Computed values

Q: What does r²SCAN give for platinum(II) sulfide [#84] (+0.75% shear strain between [100] and [001])?
A: The electron effective mass m* is 0.71 m0.

Q: What does GAM give for the indium bismuth vanadium oxide InBiV2O8 [#82]?
A: The electron effective mass m* is 1.55 m0.